Simulation summary

DD-PBE0 on HSE06 geometries run on c-Si, Zn(Si)–Ga(Si) complex, charge 0, spin 1/2, about Cs symmetry, nucleus: Si with 3 Si at 2.34 to 2.37 Å and 1 Ga at 2.38 Å, 4.53 Å from the atom with the most spin, mean of 2 alike (remark: probably depends on the cell's size; the isotropic part lacks core polarization) finished: isotropic ²⁹Si hyperfine coupling a = -2.58 MHz, axial ²⁹Si hyperfine coupling b (A∥ = a + 2b) = -2.91 MHz